Calculated properties

binary-encounter-Bethe (BEB) theory on G0W0 levels//ωB97X-D3(BJ) predicts that gaseous SnF4(NCMe) (name: (acetonitrile)tetrafluorotin) (remark: this method missed its lab check) has a peak total electron-impact ionization cross section of 13.6 Å².